Calculated properties

Task: estimate the r²SCAN+D4 result for C6H5FN2 [P-1] (at 6 GPa) (remark: doubtful).
Answer: mh* (harmonic average over directions) 3.234 m0

Q: What does HSE06 give for the Co-Al-Sn compound Co₅Al₄Sn [P4/mmm] (remark: doubtful: the cells may be in different spin or electronic states, so their differences needn't come from the stated change)?
A: The enthalpy of formation is -0.2 eV per atom.

Task: estimate the rSCAN result for B7P4Sb3 [R3m].
Answer: calculated electronic band gap 0.3 eV

Task: estimate the MS0 result for AsCl₅ [P6₃/mmc] (on the lattice of SbCl5) (remark: doubtful).
Answer: mh* (harmonic average over directions) 5.671 m0

Task: estimate the rev-vdW-DF2 result for C₆N₄ [P2₁/c] (at 6 GPa).
Answer: calculated minimum direct band gap 1.467 eV

Q: What does r²SCAN+rVV10 give for C2As2F12N2Te4 [P21/c] (remark: doubtful)?
A: The effective mass of electrons is 2.70 m0.

Task: estimate the r2SCAN result for the europium magnesium germanide EuMg₂Ge₂ [I4/mmm].
Answer: average volume per atom 22 A^3/atom

Task: estimate the PBEsol+DMFT result for MnFeAu4Ga2 [P4/mmm].
Answer: long-time d-shell moment in the paramagnet (maximum over sites) 3.726 Bohr magnetons and max. d-shell μ_inst 3.832 Bohr magnetons

Task: estimate the r2SCAN result for the Ti-Ni compound Ti₃Ni₄ [I4/mmm].
Answer: K0 161 GPa

Q: What does PBEsol give for the barium cadmium tungsten oxide Ba₂CdWO₆ [Fm3̄m] (on the lattice of Ba2ZnWO6)?
A: The ⟨dNN⟩ is 2.112 angstrom and the average of the 6 shortest interatomic distances from the Cd site is 2.154 angstrom.

Q: What does MACE-MPA-0 (machine-learned potential) give for the Co-Pd compound Co₄Pd [R3̄m]?
A: The K0 is 185 GPa.

Task: estimate the r2SCAN result for Cu2SiSe3 [Cc].
Answer: effective mass of electrons 0.12 m0

Task: estimate the PBEsol+DMFT result for the manganese nickel zinc carbide Mn₂NiZnC [P4/mmm].
Answer: long-time d-shell moment in the paramagnet (maximum over sites) 2.024 Bohr magnetons and max. d-shell μ_inst 2.652 Bohr magnetons

Q: What does SevenNet-0 (machine-learned potential) give for the Ag-Li compound Ag₉Li [P4/m]?
A: The frequency of the lowest Γ-point optical mode (negative values denote imaginary frequencies) is 65.58 cm-1.

Q: What does HSE06+D3(BJ) give for C₅H₄Br₂OS₂ [C2/c] (at 1 GPa)?
A: The calculated electronic band gap is 3.5 eV.

Task: estimate the PBEsol result for the Ni-Au compound Ni₃Au₄ [I4/mmm] (spins ferromagnetic).
Answer: lattice constant a 2.846 angstrom, unit cell dimension c 24.46 angstrom, density 16.15 g/cm3 and ⟨dNN⟩ 2.557 angstrom